Calculated properties

We ran r2SCAN+U on Mo4ZnO8 (space group C2, #5) and found that its altermagnetic (AM) stabilisation energy ΔE = min(E_non-AM) − min(EAM) is -28.7 meV per magnetic atom.
We ran r2SCAN+U on Ti4O5 (space group I4/m, #87) and found that its altermagnetic (AM) stabilisation energy ΔE = min(E_non-AM) − min(EAM) is -166.8 meV per magnetic atom.
When Co2Mn2VO10P (space group C2, #5) is calculated with r2SCAN+U, the altermagnetic (AM) stabilisation energy ΔE = min(E_non-AM) − min(EAM) is -9.3 meV per magnetic atom.
When RuGaSrO5 (space group C2/c, #15) is calculated with r2SCAN meta-GGA, the altermagnetic (AM) stabilisation energy ΔE = min(E_non-AM) − min(EAM) is -17.3 meV per magnetic atom.
We ran r2SCAN+U on V2SnO5 (space group C2/c, #15) and found that its altermagnetic (AM) stabilisation energy ΔE = min(E_non-AM) − min(EAM) is -37.6 meV per magnetic atom.
When MnFe3O10P2 (space group C2, #5) is calculated with r2SCAN+U, the altermagnetic (AM) stabilisation energy ΔE = min(E_non-AM) − min(EAM) is -2.5 meV per magnetic atom.
When MnTiO4 (space group I41md) is calculated with r2SCAN+U, the altermagnetic (AM) stabilisation energy ΔE = min(E_non-AM) − min(EAM) is -7.9 meV per magnetic atom.
We ran r2SCAN+U on melanothallite (Cu2OCl2) and found that its altermagnetic (AM) stabilisation energy ΔE = min(E_non-AM) − min(EAM) is -3.1 meV per magnetic atom.
We ran r2SCAN+U on V2MoO5 (space group C2/c) and found that its altermagnetic (AM) stabilisation energy ΔE = min(E_non-AM) − min(EAM) is -19.2 meV per magnetic atom.
When Cu3SrO4 (space group Pm-3n, #223) is calculated with r2SCAN+U, the altermagnetic (AM) stabilisation energy ΔE = min(E_non-AM) − min(EAM) is -17.6 meV per magnetic atom.
We ran r2SCAN+U on V2NF3 (space group P4/mmm) and found that its altermagnetic (AM) stabilisation energy ΔE = min(E_non-AM) − min(EAM) is -3.7 meV per magnetic atom.
We ran r2SCAN meta-GGA on GeRuO4 (space group P2_1/c, #14) and found that its altermagnetic (AM) stabilisation energy ΔE = min(E_non-AM) − min(EAM) is -4.4 meV per magnetic atom.